DFT results

Zr9C4O2 (P-3c1) was studied in DFT (r2SCAN), where its plasma frequency equals 2.19 eV, its rms Fermi velocity equals 1.94 ×10⁵ m/s, its resistivity times mean free path equals 22.5 ×10⁻¹⁶ Ω m², its lowest plasma frequency equals 2.17 eV, its highest plasma frequency equals 2.22 eV and its resistivity times mean free path along best axis equals 21.8 ×10⁻¹⁶ Ω m².
La6Ge2BiTe3 (C2/m, monoclinic) was studied in r2SCAN+rVV10, where its plasma frequency equals 2.55 eV, its rms Fermi velocity equals 5.97 ×10⁵ m/s, its resistivity times mean free path equals 46.6 ×10⁻¹⁶ Ω m², its lowest plasma frequency equals 2.20 eV, its highest plasma frequency equals 2.82 eV and its resistivity times mean free path along best axis equals 39.4 ×10⁻¹⁶ Ω m².
LaMg2Ge2 (I4/mmm) was studied in DFT (r2SCAN), where its plasma frequency equals 4.71 eV, its rms Fermi velocity equals 6.59 ×10⁵ m/s, its resistivity times mean free path equals 15.4 ×10⁻¹⁶ Ω m², its lowest plasma frequency equals 3.37 eV, its highest plasma frequency equals 6.62 eV and its resistivity times mean free path along best axis equals 8.28 ×10⁻¹⁶ Ω m².
Y2Zn17 (R-3m, rhombohedral) was studied in DFT (r2SCAN), where its plasma frequency equals 4.30 eV, its rms Fermi velocity equals 7.37 ×10⁵ m/s, its resistivity times mean free path equals 20.4 ×10⁻¹⁶ Ω m², its lowest plasma frequency equals 4.26 eV, its highest plasma frequency equals 4.40 eV and its resistivity times mean free path along best axis equals 20.1 ×10⁻¹⁶ Ω m².
Within DFT (r2SCAN), LaCu5Ga2 (Immm, orthorhombic) is found to have a plasma frequency of 5.12 eV, a rms Fermi velocity of 6.30 ×10⁵ m/s, a resistivity times mean free path of 12.4 ×10⁻¹⁶ Ω m², a lowest plasma frequency of 4.58 eV, a highest plasma frequency of 6.05 eV and a resistivity times mean free path along best axis of 8.59 ×10⁻¹⁶ Ω m².
Within DFT (r2SCAN), Cu2Ag5Au4 (P2/m) is found to have a plasma frequency of 6.56 eV, a rms Fermi velocity of 10.2 ×10⁵ m/s, a resistivity times mean free path of 12.3 ×10⁻¹⁶ Ω m², a lowest plasma frequency of 5.94 eV, a highest plasma frequency of 7.45 eV and a resistivity times mean free path along best axis of 8.96 ×10⁻¹⁶ Ω m².
Within DFT (r2SCAN), Mg12ZnGa3 (P4/mmm, tetragonal) is found to have a plasma frequency of 6.81 eV, a rms Fermi velocity of 9.90 ×10⁵ m/s, a resistivity times mean free path of 11.0 ×10⁻¹⁶ Ω m², a lowest plasma frequency of 6.23 eV, a highest plasma frequency of 7.09 eV and a resistivity times mean free path along best axis of 10.2 ×10⁻¹⁶ Ω m².
chrome carbide (Cmcm, orthorhombic) was studied in DFT (r2SCAN), where its plasma frequency equals 2.83 eV, its rms Fermi velocity equals 2.67 ×10⁵ m/s, its resistivity times mean free path equals 17.3 ×10⁻¹⁶ Ω m², its lowest plasma frequency equals 1.31 eV, its highest plasma frequency equals 3.71 eV and its resistivity times mean free path along best axis equals 10.4 ×10⁻¹⁶ Ω m².
CaSc2S3 (P-3m1) was studied in DFT (r2SCAN), where its plasma frequency equals 3.13 eV, its rms Fermi velocity equals 4.53 ×10⁵ m/s, its resistivity times mean free path equals 26.0 ×10⁻¹⁶ Ω m², its lowest plasma frequency equals 1.12 eV, its highest plasma frequency equals 3.75 eV and its resistivity times mean free path along best axis equals 18.2 ×10⁻¹⁶ Ω m².
La5IrIn (P4/mmm) was studied in DFT (r2SCAN), where its plasma frequency equals 2.28 eV, its rms Fermi velocity equals 2.39 ×10⁵ m/s, its resistivity times mean free path equals 25.2 ×10⁻¹⁶ Ω m², its lowest plasma frequency equals 1.71 eV, its highest plasma frequency equals 2.51 eV and its resistivity times mean free path along best axis equals 21.4 ×10⁻¹⁶ Ω m².
Li2CdSn (Fm-3m, cubic) was studied in DFT (r2SCAN), where its plasma frequency equals 6.61 eV, its rms Fermi velocity equals 10.4 ×10⁵ m/s and its resistivity times mean free path equals 12.1 ×10⁻¹⁶ Ω m².
Within DFT (r2SCAN), InGa2Sn2 (I4/mmm, tetragonal) is found to have a plasma frequency of 5.96 eV, a rms Fermi velocity of 9.89 ×10⁵ m/s, a resistivity times mean free path of 14.8 ×10⁻¹⁶ Ω m², a lowest plasma frequency of 4.11 eV, a highest plasma frequency of 6.69 eV and a resistivity times mean free path along best axis of 12.2 ×10⁻¹⁶ Ω m².
Within DFT (r2SCAN), Zr2Co3Cu (P63/mmc, hexagonal) is found to have a plasma frequency of 2.98 eV, a rms Fermi velocity of 2.10 ×10⁵ m/s, a resistivity times mean free path of 13.6 ×10⁻¹⁶ Ω m², a lowest plasma frequency of 2.35 eV, a highest plasma frequency of 3.26 eV and a resistivity times mean free path along best axis of 11.8 ×10⁻¹⁶ Ω m².
Within DFT (r2SCAN), Ti3NbZn4 (Pmmm, orthorhombic) is found to have a plasma frequency of 2.27 eV, a rms Fermi velocity of 2.55 ×10⁵ m/s, a resistivity times mean free path of 25.5 ×10⁻¹⁶ Ω m², a lowest plasma frequency of 1.66 eV, a highest plasma frequency of 3.15 eV and a resistivity times mean free path along best axis of 14.1 ×10⁻¹⁶ Ω m².
Within DFT (r2SCAN), Np2AsN2 (P-3m1, trigonal) is found to have a plasma frequency of 1.72 eV, a rms Fermi velocity of 1.82 ×10⁵ m/s, a resistivity times mean free path of 32.8 ×10⁻¹⁶ Ω m², a lowest plasma frequency of 1.43 eV, a highest plasma frequency of 1.85 eV and a resistivity times mean free path along best axis of 29.8 ×10⁻¹⁶ Ω m².
TiPd2Ag (P4/mmm, tetragonal) was studied in DFT (r2SCAN), where its plasma frequency equals 4.01 eV, its rms Fermi velocity equals 4.18 ×10⁵ m/s, its resistivity times mean free path equals 13.7 ×10⁻¹⁶ Ω m², its lowest plasma frequency equals 3.94 eV, its highest plasma frequency equals 4.14 eV and its resistivity times mean free path along best axis equals 13.0 ×10⁻¹⁶ Ω m².
CoIr5Al6 (Cmmm, orthorhombic) was studied in DFT (r2SCAN), where its plasma frequency equals 4.09 eV, its rms Fermi velocity equals 6.92 ×10⁵ m/s, its resistivity times mean free path equals 23.1 ×10⁻¹⁶ Ω m², its lowest plasma frequency equals 3.84 eV, its highest plasma frequency equals 4.37 eV and its resistivity times mean free path along best axis equals 19.3 ×10⁻¹⁶ Ω m².
Mg3RhGa (Pmmn) was studied in DFT (r2SCAN), where its plasma frequency equals 5.50 eV, its rms Fermi velocity equals 6.62 ×10⁵ m/s, its resistivity times mean free path equals 11.6 ×10⁻¹⁶ Ω m², its lowest plasma frequency equals 5.09 eV, its highest plasma frequency equals 6.04 eV and its resistivity times mean free path along best axis equals 10.1 ×10⁻¹⁶ Ω m².
Co3Ni (R-3m, rhombohedral) was studied in DFT (r2SCAN), where its plasma frequency equals 7.18 eV, its rms Fermi velocity equals 5.15 ×10⁵ m/s, its resistivity times mean free path equals 6.42 ×10⁻¹⁶ Ω m², its lowest plasma frequency equals 6.49 eV, its highest plasma frequency equals 7.50 eV and its resistivity times mean free path along best axis equals 5.52 ×10⁻¹⁶ Ω m².
Within DFT (r2SCAN), TmCoGe (Pnma, orthorhombic) is found to have a plasma frequency of 1.45 eV, a rms Fermi velocity of 1.89 ×10⁵ m/s, a resistivity times mean free path of 50.9 ×10⁻¹⁶ Ω m², a lowest plasma frequency of 1.44 eV, a highest plasma frequency of 1.47 eV and a resistivity times mean free path along best axis of 48.3 ×10⁻¹⁶ Ω m².
SrZnSi (P63/mmc, hexagonal) was studied in DFT (r2SCAN), where its plasma frequency equals 1.75 eV, its rms Fermi velocity equals 3.96 ×10⁵ m/s, its resistivity times mean free path equals 73.7 ×10⁻¹⁶ Ω m², its lowest plasma frequency equals 0.93 eV, its highest plasma frequency equals 2.04 eV and its resistivity times mean free path along best axis equals 56.8 ×10⁻¹⁶ Ω m².
Within r2SCAN+rVV10, La6PSe2S3 (C2/m) is found to have a plasma frequency of 3.96 eV, a rms Fermi velocity of 5.73 ×10⁵ m/s, a resistivity times mean free path of 19.0 ×10⁻¹⁶ Ω m², a lowest plasma frequency of 3.63 eV, a highest plasma frequency of 4.24 eV and a resistivity times mean free path along best axis of 16.9 ×10⁻¹⁶ Ω m².
Within DFT (r2SCAN), NbCoRuGa (F-43m, cubic) is found to have a plasma frequency of 2.81 eV, a rms Fermi velocity of 3.47 ×10⁵ m/s and a resistivity times mean free path of 22.3 ×10⁻¹⁶ Ω m².
Within DFT (r2SCAN), CaCuGa (Imm2, orthorhombic) is found to have a plasma frequency of 3.89 eV, a rms Fermi velocity of 4.65 ×10⁵ m/s, a resistivity times mean free path of 17.0 ×10⁻¹⁶ Ω m², a lowest plasma frequency of 3.01 eV, a highest plasma frequency of 4.49 eV and a resistivity times mean free path along best axis of 14.2 ×10⁻¹⁶ Ω m².